half-Heusler MgNiSb; DFT (r2SCAN); reflectance dip wavelength: 560 nm; dip reflectance: 10 %
intermetallic BaPt6Al12 (R-3m, no. 166); DFT (r2SCAN); reflectance dip wavelength: 480 nm; dip reflectance: 51 %
La4Ge2C (Cmce); DFT (r2SCAN); reflectance dip wavelength: 700 nm; dip reflectance: 41 %
intermetallic BaCaAu2Ga2 (P-3m1, no. 164); DFT (r2SCAN); reflectance dip wavelength: 630 nm; dip reflectance: 57 %
intermetallic MgWFe4 (F-43m, no. 216); DFT (r2SCAN); reflectance dip wavelength: 650 nm; dip reflectance: 54 %
Mg2RhZn6 (P42/mnm); DFT (r2SCAN); reflectance dip wavelength: 400 nm; dip reflectance: 58 %
D03 Fe3Ga; DFT (r2SCAN); reflectance dip wavelength: 430 nm; dip reflectance: 46 %
Ca2MgPt3Ge4 (P-4m2); DFT (r2SCAN); reflectance dip wavelength: 410 nm; dip reflectance: 29 %
La2In3 (Fdd2); DFT (r2SCAN); reflectance dip wavelength: 400 nm; dip reflectance: 44 %
intermetallic Sc6MnGa2 (P-62m, no. 189); DFT (r2SCAN); reflectance dip wavelength: 570 nm; dip reflectance: 41 %
intermetallic Ba2Pd2Sn (Immm, no. 71); DFT (r2SCAN); reflectance dip wavelength: 630 nm; dip reflectance: 45 %
BaIrN (barium iridium nitride) (P42/mmc, no. 131); DFT (r2SCAN); reflectance dip wavelength: 480 nm; dip reflectance: 36 %
CCaPRu2 (Cmcm, no. 63); DFT (r2SCAN); reflectance dip wavelength: 580 nm; dip reflectance: 43 %
ZrNbC2 (zirconium niobium carbide) (R-3m, no. 166); DFT (r2SCAN); reflectance dip wavelength: 630 nm; dip reflectance: 28 %
intermetallic Cu2AuAl (Pmmn, no. 59); DFT (r2SCAN); reflectance dip wavelength: 450 nm; dip reflectance: 39 %
Y3Pt2Ge4 (yttrium platinum germanide) (C2/m, no. 12); DFT (r2SCAN); reflectance dip wavelength: 410 nm; dip reflectance: 38 %
HfNbCAs (P63mc); DFT (r2SCAN); reflectance dip wavelength: 480 nm; dip reflectance: 42 %
TiIr6Al5 (Immm); DFT (r2SCAN); reflectance dip wavelength: 530 nm; dip reflectance: 42 %
YSc2ZrSb2 (yttrium scandium zirconium antimonide) (I4mm, no. 107); DFT (r2SCAN); reflectance dip wavelength: 510 nm; dip reflectance: 38 %
Sc5Rh6In (Immm); DFT (r2SCAN); reflectance dip wavelength: 420 nm; dip reflectance: 31 %
ordered Sr0.5Ca0.5Au2 (P6/mmm, no. 191); DFT (r2SCAN); reflectance dip wavelength: 400 nm; dip reflectance: 34 %
AgPd2Se4 (silver palladium selenide) (Fd-3m, no. 227); DFT (r2SCAN); reflectance dip wavelength: 520 nm; dip reflectance: 47 %
GePd4Se8 (R-3m, no. 166); DFT (r2SCAN); reflectance dip wavelength: 440 nm; dip reflectance: 47 %
intermetallic La6RuAg5 (Cmmm, no. 65); DFT (r2SCAN); reflectance dip wavelength: 620 nm; dip reflectance: 51 %